Computed values

[DFT (r2SCAN)] amorphous-phase InGaZnO4, Ga atom (bonded to 4 O; to 5 O without the defect; 3.92 Å from the defect) at interstitial H (charge +1; as a hydroxyl; nearest metals Zn at 2.2 Å, Zn at 2.4 Å, In at 2.5 Å, Ga at 2.7 Å and Ga at 2.8 Å) (remark: such values missed their lab check; a learned potential made the glass; the sign means little, as η is near 1): ⁷¹Ga quadrupole coupling constant (C_Q) = -11.2 MHz, η (EFG) = 0.94